Task: estimate the r²SCAN result for BiIn2Sc5 (I4/mcm).
Answer: absorption of a small sphere in water (400 to 700 nm) 18 μm²/μm³ and absorption of a small sphere in water (700 to 1350 nm) 5.6 μm²/μm³

Task: estimate the r²SCAN result for AuNi3La2Sb4 (P-4m2).
Answer: absorption of a small sphere in water (400 to 700 nm) 16 μm²/μm³ and absorption of a small sphere in water (700 to 1350 nm) 6.1 μm²/μm³